Computed values

compound, space group, system, theory, remark, substitution energy [eV]
NiPtSi2, P4mm, "Ag atom occupying a Pt lattice site (Ag_{Pt}), 1 in 8", SCAN, doubtful: it includes the strain energy of another functional's geometry, 2.86
pyrite-type palladium diselenide, -, "Pt atom occupying a Pd lattice site (Pt_{Pd}), 1 in 8", SevenNet-l3i5 (machine-learned potential), -, 0.09
As2Br3Cu6P3, R3, "Pb atom occupying an As lattice site (Pb_{As}) (site 1 of 2), 1 in 4", MACE-MPA-0 (machine-learned potential), -, -0.40
Fe2KS3, Cmcm, "Cl atom occupying a S lattice site (Cl_{S}) (4-fold site), 1 in 12", SevenNet-0 (machine-learned potential), -, 0.21
cubic rhenium trioxide, -, "W atom occupying a Re lattice site (W_{Re}), 1 in 8", GGA-PBEsol, doubtful: it includes the strain energy of another functional's geometry, -2.06
β-molybdenum diboride, R-3m, "O atom occupying a B lattice site (O_{B}) (site 1 of 2), 1 in 16", SCAN, doubtful: it includes the strain energy of another functional's geometry, 1.05
MoNbSSe3, P3m1, "As atom occupying a S lattice site (As_{S}) (next to 3 Nb), 1 in 6", LDA, doubtful: it includes the strain energy of another functional's geometry, 2.32
trigonal tellurium, P3221, "substitutional Bi impurity (Bi_{Te}), 1 in 27", PET-OMAD-S (machine-learned potential), -, -0.39
cubic aluminum nitride, F-43m, "S atom occupying a N lattice site (S_{N}), 1 in 27", PET-OMat-S (machine-learned potential), -, 2.05
AlInPSb, P-4m2, "Si atom occupying a P lattice site (Si_{P}) (next to 4 Al), 1 in 8", GGA-PBEsol, -, 1.55
YSeH, P-6m2, "Hf substituting for Y, under +0.5% of biaxial strain in the (0001) plane (on the ordered crystal's own axes), 1 in 8", GGA-PBE, doubtful, 2.53
Al4SSe3, P3m1, "Sn atom occupying an Al lattice site (Sn_{Al}) (site 3 of 4), 1 in 16", SCAN, doubtful: it includes the strain energy of another functional's geometry, 1.99